1. first transition state in the aqueous cleavage of the Si-O bond of SiF3-OSO2OH (a cluster model of SiO2 in sulfuric acid) by water (helped by H3PO4), 3 further explicit waters, etchant at 1 mol/L, associative path; at this point: Si-O forms: B3LYP-D4/C-PCM Si-O distance (bond to the leaving group) 1.630 Å, magnitude of the imaginary frequency 134 cm-1, Si-O distance (forming bond) 2.292 Å, angle between the forming bond and the bond to the leaving group 78 degrees
2. Si$_{2}$ON$_{2}$ (Cmc2$_{1}$, #36), point defect Al$_{\mathrm{Si}}$: DD-RSH-CAM (remark: a lower state may be missing; this method missed its lab check on levels) zero phonon line (electron capture at charge 0) 6.27 eV, relaxation energy (electron capture at charge 0) 1.28 eV, mean phonon energy (electron capture at charge 0) 97 meV, lower bound on the Huang Rhys factor (electron capture at charge 0) 13.2, classical barrier to nonradiative capture (electron capture at charge 0) 4.90 eV, emission peak if radiative (electron capture at charge 0) 5.00 eV
3. amorphous InGaZnO$_{4}$, O atom (bonded to 3 In and 1 Ga; 3.07 Å from the defect) at an O vacancy (charge 0; the missing O was bonded to 1 In, 2 Ga and 1 Zn; nearest metals Ga at 1.5 Å, Ga at 1.7 Å, Zn at 2.2 Å, In at 2.4 Å and Ga at 3.5 Å): r²SCAN (remark: such values missed their lab check; a learned potential made the glass) quadrupole coupling C_Q of ¹⁷O 2.58 MHz, field-gradient asymmetry η 0.49
4. acac/Ir(211), 1.82 nm² cell, acac: acetylacetonate: r2SCAN+rVV10//rev-vdW-DF2 (remark: not checked against measurements) mean formation energy per adsorbate (0.5 per nm², against CH4(g), H2O(g) and H2(g)) 3.49 eV, mean formation energy per adsorbate (1.1 per nm², against CH4(g), H2O(g) and H2(g)) 3.52 eV, mean formation energy per adsorbate (1.6 per nm², against CH4(g), H2O(g) and H2(g)) 3.66 eV, mean formation energy per adsorbate (2.2 per nm², against CH4(g), H2O(g) and H2(g)) 3.69 eV, mean formation energy per adsorbate (2.7 per nm², against CH4(g), H2O(g) and H2(g)) 4.10 eV, mean formation energy per adsorbate (4.4 per nm², against CH4(g), H2O(g) and H2(g)) 4.91 eV